DFT results

half-Heusler NaMgP (F-43m) | DFT (r2SCAN) | magnetization M 0.00 μ_B/atom
Rb3KBa4Ti4Nb4O24 (R3m) | DFT (r2SCAN) | magnetization M 0.00 μ_B/atom
AsC18CaLi4 (P3m1, No. 156) | DFT (r2SCAN) | magnetization M 0.00 μ_B/atom
Cu3Ga3Ge4Hg2Te16 (P-4, No. 81) | hybrid DFT (HSE06) | magnetization M 0.00 μ_B/atom
ZnZr2 (I4/mmm, No. 139) | DFT (PBEsol) | magnetization M 0.00 μ_B/atom
ordered Ga0.5Al0.5P (Pmc21, No. 26) | DFT (r2SCAN) | magnetization M 0.00 μ_B/atom
famatinite-type In0.25Ga0.75N | hybrid DFT (HSE06) | magnetization M 0.00 μ_B/atom
RuSi (F-43m) | r2SCAN+rVV10 | magnetization M 0.00 μ_B/atom
Cd2CuS4Sb2Se2Tl (I-42m, No. 121) | DFT (r2SCAN) | magnetization M 0.00 μ_B/atom
O8TiW2 (Cm, No. 8) | r2SCAN+U | magnetization M 0.00 μ_B/atom
Pd4Be7Si (R-3m) | DFT (r2SCAN) | magnetization M 0.00 μ_B/atom
KBa2SnSbH2(CN2) (P3m1) | r2SCAN+rVV10 | magnetization M 0.00 μ_B/atom
hexagonal InGaO3 (P63/mmc) | hybrid DFT (HSE06) | magnetization M 0.00 μ_B/atom
O6Pb2Sn (Pnnm, No. 58) | hybrid DFT (HSE06) | magnetization M 0.00 μ_B/atom
Ni2Pd3 (C2/m) | DFT (r2SCAN) | magnetization M 0.55 μ_B/atom
Ac2Be2O5 (C2/c) | DFT (r2SCAN) | magnetization M 0.00 μ_B/atom
As5Cs6In3 (Cmce, No. 64) | r2SCAN+rVV10 | magnetization M 0.00 μ_B/atom
AuSc2Zn (P4/mmm, No. 123) | DFT (r2SCAN) | magnetization M 0.00 μ_B/atom
Na3Se4 (P-6m2) | r2SCAN+rVV10 (remark: the magnetic order is undecided) | magnetization M 0.00 μ_B/atom
CaCoO6Ti2 (P42/nmc, No. 137) | hybrid DFT (HSE06) (remark: the magnetic order is undecided) | magnetization M 0.00 μ_B/atom
O16Po7Pt (C2/c, No. 15) | DFT (r2SCAN) | magnetization M 0.00 μ_B/atom
CuAlO2 (P63/mmc) | r2SCAN+U | magnetization M 0.00 μ_B/atom
LiCuSn2Te2Se (P63mc) | hybrid DFT (HSE06) | magnetization M 0.00 μ_B/atom
MoNd2O6 (C2/c, No. 15) | DFT (r2SCAN) (remark: 4f moments left out) | magnetization M 0.00 μ_B/atom